{"formula": "KCuO2 (potassium cuprate(III))", "sg": "Cmcm, no. 63", "xc": "GGA-PBE", "formation enthalpy [eV atom⁻¹]": -0.96}
{"formula": "Au2Pd3Ac", "sg": "P6/mmm, no. 191", "case": "spin polarization neglected", "xc": "r2SCAN+rVV10", "formation enthalpy [eV atom⁻¹]": -0.67}
{"formula": "alpha-TeO2", "sg": "P41212", "xc": "HSE", "formation enthalpy [eV atom⁻¹]": -0.93, "measured": "formation enthalpy = -78 kcal/mol (298 K)"}
{"formula": "MnCsF4", "sg": "Pmma, no. 51", "xc": "r2SCAN+U", "formation enthalpy [eV atom⁻¹]": -2.96}
{"formula": "NpB6 (neptunium hexaboride)", "sg": "Pm-3m, no. 221", "xc": "r²SCAN", "formation enthalpy [eV atom⁻¹]": -0.47}
{"formula": "chalcopyrite silver indium selenide", "xc": "GGA-PBE", "formation enthalpy [eV atom⁻¹]": -0.42, "measured": "formation enthalpy = -241.8 kJ/mol, or -0.6265 eV/atom"}
{"formula": "NbMoCl6", "sg": "P1", "xc": "r2SCAN+U+rVV10", "formation enthalpy [eV atom⁻¹]": -1.36}
{"formula": "LiTmO2 (lithium thulium oxide)", "sg": "I4_1/amd, no. 141", "xc": "r²SCAN", "formation enthalpy [eV atom⁻¹]": -3.26}
{"formula": "PbZn3Rh2Mg2", "sg": "P6_3/mmc, no. 194", "xc": "r²SCAN", "formation enthalpy [eV atom⁻¹]": -0.21}
{"formula": "MoSi2O9P", "sg": "Ccc2, no. 37", "xc": "r2SCAN+U", "formation enthalpy [eV atom⁻¹]": -2.61}
{"formula": "OsLuCa2O6", "sg": "P2_1/c, no. 14", "xc": "r²SCAN", "formation enthalpy [eV atom⁻¹]": -2.76}
{"formula": "SnLiN", "sg": "R3m, no. 160", "xc": "vdW-DF-cx", "formation enthalpy [eV atom⁻¹]": -0.27}
{"formula": "Ta2BaKS6", "sg": "P-3m1, no. 164", "xc": "GGA-PBEsol", "formation enthalpy [eV atom⁻¹]": -1.37}
{"formula": "chalcopyrite MgSiN2", "sg": "I-42d", "xc": "r²SCAN", "formation enthalpy [eV atom⁻¹]": -1.34}
{"formula": "Y4Ce3O12", "sg": "P-1, no. 2", "xc": "r²SCAN", "formation enthalpy [eV atom⁻¹]": -3.78}
{"formula": "ZrU3N4", "sg": "Pm-3m, no. 221", "xc": "r²SCAN", "formation enthalpy [eV atom⁻¹]": -1.61}
{"formula": "SnO2 (tin dioxide)", "sg": "P2/m, no. 10", "xc": "HSE", "formation enthalpy [eV atom⁻¹]": -1.47, "measured": "SnO2 (tetragonal, P42/mnm): formation enthalpy = -580.7 kJ/mol (298 K)"}
{"formula": "ScZn3", "sg": "P63/mmc", "xc": "r²SCAN", "formation enthalpy [eV atom⁻¹]": -0.33}
{"formula": "wurtzite barium oxide", "xc": "GGA-PBE", "formation enthalpy [eV atom⁻¹]": -2.51, "measured": "BaO (Fm-3m): formation enthalpy = -554 kJ/mol (298 K)"}
{"formula": "Zr3MgSb5", "sg": "P6_3/mcm, no. 193", "xc": "r²SCAN", "formation enthalpy [eV atom⁻¹]": -0.45}
{"formula": "SnTh3Ge", "sg": "Cmmm, no. 65", "xc": "r²SCAN", "formation enthalpy [eV atom⁻¹]": -0.67}
{"formula": "Ca3C2O5(SO4)2", "sg": "P2", "xc": "r²SCAN", "formation enthalpy [eV atom⁻¹]": -2.20}
{"formula": "IrSBr5", "sg": "P-1", "xc": "LDA", "formation enthalpy [eV atom⁻¹]": -0.21}
{"formula": "Lu2ScIr2", "sg": "R-3", "xc": "r²SCAN", "formation enthalpy [eV atom⁻¹]": -0.91}